First-principles data

trigonal MgPb2S3 (10-10) surface (P-3m1), t_film = 13.8 Å
functional: HSE06
mean distance to the closest neighbouring atom: 2.658 angstrom
film thickness (nucleus to nucleus): 12.99 angstrom
minimum interatomic distance: 2.511 angstrom

monoclinic Ce2Ni2Al3Si5 (Cm)
functional: PET-OMat-S (machine-learned potential)
transverse acoustic velocity v_T in polycrystalline form: 3.125 km/s
elastic Debye temperature θ_D: 407.2 K

PdAl4Si (I41/amd)
functional: HSE06
density of states within about 0.4 eV of the Fermi energy: 0.216 states/eV per atom

tetragonal SrZn2AlSi (100) surface (I4mm), t_film = 10.6 Å
functional: r2SCAN+D3(BJ)
computed band gap: 0.00 eV